Computed values

Within r2SCAN, rhombohedral SrZrN2(10-14) surface (R-3m) (terminated by N over SrZr) is found to have a γ_surf of 0.78 J/m^2.
Within r2SCAN, tetragonal V4Zn5(100) surface (I4/mmm) (terminated by 2 Zn over V) is found to have a direction-averaged surface stress (tensile positive) of 1.2 N/m.
F_Se in monoclinic Cu2In2Se3S (C2) (site 2a at 0 0.77 0, in the growth that favours it most) was studied in r2SCAN with HSE06 band edges, where its formation energy with the Fermi level at midgap equals 0.94 eV.
trigonal Li5In4(10-10) surface (P-3m1) (terminated by Li2In over LiIn2) was studied in r2SCAN, where its γ_surf equals 0.70 J/m^2.
A dilute La solute in ZrBe2 (P6/mmm) was studied in r2SCAN (remark: it replaces Zr; with a chemical potential of 0.0 eV for the replaced atom), where its heat of solution ΔH_sol from the pure element equals 2.01 eV.
Within r2SCAN with HSE06 band edges, Sr_i in monoclinic Sr2NbN3 (C2/c) (in the growth that favours it most) (remark: further charges may be stable) is found to have an E_form at the VBM (q = +2) of -1.56 eV, an E_form at the VBM (q = +1) of 0.72 eV and an E_form at the VBM (q = 0) of 3.32 eV.
rhombohedral CsSmS2(10-14) surface (R-3m) (terminated by S over CsSm, from the bulk band edges) was studied in HSE06 (remark: 4f levels left out), where its electron affinity (EA) equals 2.05 eV.
Within r2SCAN, orthorhombic Ba3Al2N4 (Pnna) is found to have a nearest-neighbour bond length d(Al–N) of 1.90 angstrom and a nearest-neighbour bond length d(Ba–N) of 2.64 angstrom.
A H_i-Zn_In pair in cubic indium(III) phosphide (F-43m) was studied in HSE06, where its total magnetisation (charge state 0) equals 0 Bohr magnetons.
Within HSE06, the (10-11) surface of hexagonal BTO (BaTiO3) (P6_3/mmc) (terminated by BaO2 (out of BaO3) over Ba, from the bulk band edges) is found to have an IP of 5.17 eV.
H_i in tetragonal BaPdTe (I4_1md) (in the growth that favours it most) was studied in r2SCAN+rVV10 with HSE06 band edges, where its formation energy with the Fermi level at midgap equals 0.60 eV.
Within r2SCAN, neutral V_Al in hexagonal Ta4AlC3 (P6_3/mmc) (Al-rich) is found to have an E_f of 1.91 eV.